DFT results

| Compound | System | Method | Remark | Result |
|---|---|---|---|---|
| (0001)-oriented β-Si3N4 with 6.0 NH2 and 6.0 NH surface species per nm² | band of the less bonded N-H stretch of hydrogen-bonded NH2 bonded to Hf and Si (one mode per cell) at the reacting site before the step N-HfCl2(NH2)* + NH3 → N-HfCl(NH2)2* + HCl (earlier: HfCl4 binds at N-H and loses Cl as HCl, then NH3 replaces the grafted group's Cl with NH2, releasing HCl), in-plane cell area of 1.5 nm² | rev-vdW-DF2 | not checked against measurements | integrated IR absorption intensity per cell, polarised along the surface normal 10 km/mol |
| bare Mo(110) | band of the C-O stretch of O bonded to C and two Mo (the higher in wavenumber of 2 such; one mode per cell) at the reacting site after the step CoCp(CO)2 → Co(C5H5)(CO)* + CO*, 1.1 nm² cell | PBEsol | not checked against measurements; the product may have lower forms | integrated IR absorption intensity per cell, polarised along the surface normal 12 km/mol |
| α-quartz SiO2(0001) with 9.7 geminal silanols per nm² | band of the Si-O stretch of OH bonded to Si (the lower in wavenumber of 2 such; one mode per cell), 1.4 nm² cell | r2SCAN+rVV10 | not checked against measurements; less sure, as it couples to atoms that were held | integrated IR absorption intensity per cell, polarised along the surface normal 430 km/mol |
| hydrogen-terminated Si(110) surface | band of the bend of SiH bonded to Ge and two Si (4 modes per cell) at the reacting site before the step H* + H* → H2(g) (at two bonded surface atoms (Si-H and Ge-H)), in-plane cell area of 1.3 nm² | rev-vdW-DF2 | not checked against measurements | integrated IR absorption intensity per cell, polarised along the surface normal 1.9 km/mol |
| amorphous InGaZnO4 surface model (OH coverage = 6.9 nm⁻²) | band of the bend of OH bonded to Ga (one mode per cell) at the reacting site before the step O-SiH2(NHtBu)* + H2O → O-SiH2(OH)* + tBuNH2 (earlier: SiH2(NHtBu)2 binds at O-H and loses NHtBu as tBuNH2), in-plane cell area of 1.2 nm² | PBEsol | not checked against measurements; one small patch, and a learned potential made the glass; rough, from few k-points | infrared intensity per cell, sum of the two in-plane polarizations 88 km/mol |
| Ge(110) surface with all other sites capped by H | band of the symmetric B-H stretch of BH2 bonded to Ge (one mode per cell) at the reacting site after the step BH3(g) → BH2* + H* (at two bonded surface atoms (bare Ge and bare Ge)), in-plane cell area of 1.4 nm² | r2SCAN+rVV10 | not checked against measurements; the product may have lower forms | integrated IR absorption intensity per cell, polarised along the surface normal 31 km/mol |
| pristine Ru(0001) slab | band of the C-O stretch of O bonded to C and Ru (one mode per cell) at the reacting site after the step CoCp(CO)2 → Co(C5H5)(CO)* + CO*, in-plane cell area of 1.0 nm² | r2SCAN+rVV10 | not checked against measurements; the product may have lower forms | integrated IR absorption intensity per cell, polarised along the surface normal 14 km/mol |
| Ir(111), with a quarter layer of O in fcc hollows (2×2) | band of the C-C stretch of CH bonded to two C, Ir and Pt (mixed with the C-C stretch of CH bonded to two C and Pt; bend of CH bonded to two C, Ir and Pt; one mode per cell) at the reacting site after the step Pt(MeCp)Me3 → C9H15Pt* + H* (Pt(MeCp)Me3 dissociates at a C-H bond of the ring's methyl), in-plane cell area of 1.0 nm² | rev-vdW-DF2 | not checked against measurements; the product may have lower forms | integrated IR absorption intensity per cell, polarised along the surface normal 1.0 km/mol |
| OH-covered monoclinic HfO2(-111) (2.3 terminal OH nm⁻², 2.3 bridging OH nm⁻²) | band of the O-H stretch of OH bonded to Hf (one mode per cell) at the reacting site before the step O-H* + Si2Cl6 → O-Si(SiCl3)Cl2* + HCl (SiCl3 = trichlorosilyl), in-plane cell area of 1.3 nm² | PBEsol | not checked against measurements | integrated IR absorption intensity per cell, polarised along the surface normal 10 km/mol |